Formula	Symmetry	Case	Method	Remark	Volume [Å³/atom]
MnPtNi2	Cmmm	-	PBEsol	not the ground state	12
GeO6Si2	C222, no. 21	uniaxial [010] strain of +1%	CHGNet 0.3.0 (machine-learned potential)	-	15
Cd2SeTe	P-4m2, no. 115	-	PBE+U	-	33
C4HfSi2Ti	P3m1, no. 156	biaxial ε∥ = -3%, (0001) plane	PET-OMAD-S (machine-learned potential)	-	12
C2NTaTi2	I4mm, no. 107	-	PET-OMat-S (machine-learned potential)	-	10
Cu5NiSn2	Pmm2, no. 25	uniaxial [001] strain of -1.2%	PBEsol	-	14
WZrSi2	Pmc21	-	MACE-MPA-0 (machine-learned potential)	-	16
Cu3Ni2	C2/m, no. 12	-	PBE	-	11
Ge3Ni4Si	Pm, no. 6	biaxial ε∥ = -1.6%, (100) plane	LDA	-	12
B7MnY3	Cmcm, no. 63	-	PBE	-	11
GdIr4Sc	F-43m, no. 216	-	PBEsol	-	17
Co2Si2Y	I4/mmm, no. 139	-	MACE-MPA-0 (machine-learned potential)	-	15